First-principles data

wurtzite AlN (P63mc), P on Al's site, net spin 0 μB at charge +2 and 1 μB at charge +1
functional: HSE06 + one-dimensional multiphonon theory
remark: one charge is never the lowest (negative U); from an extrapolated curve; near or past the s-wave limit, so it only shows fast capture; such values missed their lab check badly, and real capture can be far faster
electron capture cross section by direct multiphonon emission at 300 K for the defect in charge state +2: 1.2e-13 cm²
electron capture cross section by direct multiphonon emission at 150 K for the defect in charge state +2: 1.8e-13 cm²
electron capture cross section by direct multiphonon emission at 450 K for the defect in charge state +2: 1.1e-13 cm²
electron trapping coefficient at 300 K via direct multiphonon emission, trap charge state +2 prior to capture: 2.5e-06 cm³/s
activation energy of the electron capture cross-section near 300 K, charge state +2: -0.01 eV

rhombohedral LaAlO3 (R-3c), Rh on La's site
functional: HSE06
no-phonon line energy for electron trapping by the defect in charge state 0: 2.91 eV
relaxation energy for electron capture in charge state 0: 1.39 eV
average phonon energy for electron capture in charge state 0: 81 meV
lower bound on the HR factor for electron capture at charge 0: 17.2
classical activation energy for non-radiative electron capture by a centre of charge 0: 0.42 eV
free-to-bound emission peak (radiative electron capture, initial q = 0): 1.52 eV

clean h-La2O3(0001) surface, ordered monolayer of the thiol C12H26S (R-SH → RS* + H*, R = dodecyl, H* on a surface anion), 2.99 molecules per nm², 2 per cell
functional: rev-vdW-DF2
remark: this kind of calculation missed its lab check; such changes were mostly too negative; includes a rearrangement of the surface
work function shift relative to the uncoated surface, from the vacuum potential step in the absence of band bending: -0.11 eV

bare non-crystalline HfO2, O atom (in OH; bonded to H, and to Hf of the surface; accepting an H bond from O) of reacted H2O (split into OH (on Hf) and H (on O)), coverage 0.84 per nm²
functional: r2SCAN ΔSCF on r2SCAN+rVV10 geometries
remark: not checked against measurements; one small patch, and a learned potential made the glass; other products may be lower
O 1s XPS peak shift in binding energy, referenced to O with 2 bonded H neighbours in H2O vapour: -3.14 eV
initial-state contribution to the O 1s core-level shift relative to O bonded to 2 H in gas-phase H2O: -0.03 eV
O 1s BE shift due to final-state effects, referenced to O with 2 bonded H neighbors in H2O vapor: -3.11 eV